Simulation summary

Formula	Symmetry	Case	Method	Remark	Result
monoclinic Pd3Pt3Ge8	P2/m	-	MACE-MPA-0 (machine-learned potential)	-	K0 111 GPa
alpha-Sr2CrO4(001)	I4/mmm	18.8 Å film	PBEsol	-	work function Φ 2.5 eV
orthorhombic Ba2VO4	Fmmm	-	r2SCAN	-	volume 15 Å³/atom
hexagonal ordered GaTe0.5Se0.5	P63mc	atomically thin sheet, 1 layer	HSE06+D3	doubtful	ionization potential (IP) 5.9 eV